Q: What does hybrid DFT (HSE06) give for Ga2 Mg2 O5 (space group R3m)?
A: The min[E$_{CB2}$(k) − E$_{CB1}$(k)] for k near the CBM (HSE06, up to 5 eV) is 1.58 eV.

Q: What does hybrid DFT (HSE06) give for La1 O9 V3 (space group P2$_{1}$/m)?
A: The min[E$_{CB2}$(k) − E$_{CB1}$(k)] for k near the CBM (HSE06, up to 5 eV) is 0.04 eV.

Task: estimate the hybrid DFT (HSE06) result for silver aluminium oxide (space group P6$_{3}$/mmc).
Answer: min[E$_{CB2}$(k) − E$_{CB1}$(k)] for k near the CBM (HSE06, up to 5 eV) 1.53 eV

Q: What does hybrid DFT (HSE06) give for bismuth indate (space group Pna2$_{1}$)?
A: The min[E$_{CB2}$(k) − E$_{CB1}$(k)] for k near the CBM (HSE06, up to 5 eV) is 0.00 eV.

Task: estimate the hybrid DFT (HSE06) result for weberite-type Ho$_{3}$TaO$_{7}$ (remark: without spin-orbit coupling).
Answer: min[E$_{CB2}$(k) − E$_{CB1}$(k)] for k near the CBM (HSE06, up to 5 eV) 0.17 eV

Q: What does hybrid DFT (HSE06) give for O4 Pb1 Zr1 (space group I4$_{1}$/a)?
A: The min[E$_{CB2}$(k) − E$_{CB1}$(k)] for k near the CBM (HSE06, up to 5 eV) is 1.41 eV.

Q: What does hybrid DFT (HSE06) give for ilmenite cadmium metatitanate?
A: The min[E$_{CB2}$(k) − E$_{CB1}$(k)] for k near the CBM (HSE06, up to 5 eV) is 0.58 eV.

Task: estimate the hybrid DFT (HSE06) result for CaFe2O4-type BaLa$_{2}$O$_{4}$.
Answer: min[E$_{CB2}$(k) − E$_{CB1}$(k)] for k near the CBM (HSE06, up to 5 eV) 0.35 eV